First-principles data

1T-hafnium disulfide in No. 164, at 1.5 GPa by PBEsol on HSE06 bands with spin–orbit coupling (remark: doubtful) → μe along c at 300 K 14.88 cm2/V·s
ordered Ge0.5Si0.5C in No. 115 by PBEsol on HSE06 bands with spin–orbit coupling → μe along c at 300 K 2085 cm2/V·s